Simulation summary

Al4S3Se2Te (Cm) was studied in rev-vdW-DF2, where its near-Fermi-level density of states (DOS, window half-width ≈ 0.2 eV) equals 0.121 states/eV per atom.

RuAu5 intermetallic (C2/m) was studied in r²SCAN, where its near-Fermi-level density of states (DOS, window half-width ≈ 0.2 eV) equals 0.505 states/eV per atom.

the copper nickel vanadium sulfide CuNi2VS4 (P-42m) was studied in PBEsol (remark: doubtful: the average over energy may be far from the value at the Fermi level itself, and can even change the other way), where its near-Fermi-level density of states (DOS, window half-width ≈ 0.2 eV) equals 0.810 states/eV per atom.

HfPt2Se5Te (P3m1) (same cell size and shape as VPt2Se5Te) was studied in LDA, where its near-Fermi-level density of states (DOS, window half-width ≈ 0.2 eV) equals 0.204 states/eV per atom.

Within PBEsol, the yttrium scandium oxide Y2Sc2O (P4/mmm) is found to have a near-Fermi-level density of states (DOS, window half-width ≈ 0.2 eV) of 1.071 states/eV per atom, a Voigt–Reuss–Hill shear modulus of 47.24 GPa, an E_VRH of 117.3 GPa, an elastic stiffness constant C11 of 109.5 GPa, an elastic stiffness constant C12 of 40.48 GPa and an elastic stiffness constant C13 of 61.73 GPa.

V4W (R-3m) was studied in PBEsol, where its near-Fermi-level density of states (DOS, window half-width ≈ 0.2 eV) equals 1.409 states/eV per atom.

Within AM05, Mn2Pd3Ni intermetallic (C2/m) is found to have a near-Fermi-level density of states (DOS, window half-width ≈ 0.2 eV) of 0.723 states/eV per atom, a degree of spin polarisation around EF of -21.39 % and a maximum local spin moment of 3.708 μ_B.

Ni2AuIn intermetallic (P4/mmm) was studied in AM05, where its near-Fermi-level density of states (DOS, window half-width ≈ 0.2 eV) equals 0.314 states/eV per atom and its mean Fermi speed equals 4.030 10⁵ m/s.

the yttrium gallium aluminum silicide Y2GaAl4Si (Amm2) ((001)-plane biaxial strain: +0.75%) was studied in OFR2, where its near-Fermi-level density of states (DOS, window half-width ≈ 0.2 eV) equals 0.245 states/eV per atom.

Within PBEsol, Fe5PtZnNi3 intermetallic (P4mm) is found to have a near-Fermi-level density of states (DOS, window half-width ≈ 0.2 eV) of 0.663 states/eV per atom, a degree of spin polarisation around EF of -39.67 %, a maximum local spin moment of 2.655 μ_B, a MAE (positive for easy axis) of 0.303 meV/atom, an E_MCA/V (easy axis positive) of 4.189 MJ/m³ and an orbital part of the moment on the most strongly magnetic element of 0.060 μ_B.

the iridium silicide Ir3Si (I4/mcm) ((110)-plane biaxial strain: -3%) was studied in r²SCAN (remark: doubtful: the average over energy may be far from the value at the Fermi level itself, and can even change the other way), where its near-Fermi-level density of states (DOS, window half-width ≈ 0.2 eV) equals 0.568 states/eV per atom.

Within r²SCAN, Ta3Ti2W3 (Immm) (+1.6% uniaxial strain along [001], other dimensions held) is found to have a near-Fermi-level density of states (DOS, window half-width ≈ 0.2 eV) of 0.976 states/eV per atom, a total energy per atom referenced to zero strain of 3.765 meV/atom and a tension-positive uniaxial stress of 4.427 GPa.

Within PBEsol, the manganese iridium aluminum boride Mn2IrAl2B2 (Cmmm) (same cell size and shape as Mn2CoAl2B2) is found to have a near-Fermi-level density of states (DOS, window half-width ≈ 0.2 eV) of 0.499 states/eV per atom, a degree of spin polarisation around EF of 21.59 % and a maximum local spin moment of 0.365 μ_B.

CoCuAl intermetallic (I4mm) was studied in WC, where its near-Fermi-level density of states (DOS, window half-width ≈ 0.2 eV) equals 0.484 states/eV per atom and its mean Fermi speed equals 3.879 10⁵ m/s.

Within PBEsol, FeRh2Ga3 (P4/mmm) is found to have a near-Fermi-level density of states (DOS, window half-width ≈ 0.2 eV) of 0.435 states/eV per atom, a Voigt–Reuss–Hill shear modulus of 96.15 GPa, an E_VRH of 250.5 GPa, an elastic stiffness constant C11 of 325.0 GPa, an elastic stiffness constant C12 of 154.0 GPa and an elastic stiffness constant C13 of 154.6 GPa.

TiNi2Pt intermetallic (P4/mmm) ((001)-plane biaxial strain: -1.5%) was studied in rSCAN (remark: doubtful: the average over energy may be far from the value at the Fermi level itself, and can even change the other way), where its near-Fermi-level density of states (DOS, window half-width ≈ 0.2 eV) equals 0.252 states/eV per atom.